{"formula": "InTiCu₂", "sg": "P6₃/mmc", "xc": "r2SCAN meta-GGA", "imaginary part of the dielectric constant due to interband transitions at 0.5 eV": 23, "imaginary part of the dielectric constant due to interband transitions at 0.75 eV": 24, "imaginary part of the dielectric constant due to interband transitions at 1 eV": 32, "imaginary part of the dielectric constant due to interband transitions at 1.25 eV": 28, "imaginary part of the dielectric constant due to interband transitions at 1.5 eV": 27, "imaginary part of the dielectric constant due to interband transitions at 2 eV": 19}